anatase TiO₂ (space group I4₁/amd) / hybrid DFT (HSE06) / computed electronic band gap 3.6 eV [observed: band gap 3.2 eV (anatase, bulk value)]
HfZrS₄ (space group P4̄m2) / hybrid DFT (HSE06) / computed electronic band gap 1.6 eV
CuBiPCl (space group Pmn21) / DFT (r2SCAN) / computed electronic band gap 0.6 eV
In₂SeS, 2D sheet, under an in-plane biaxial strain of -1.2% / WC / computed electronic band gap 1.9 eV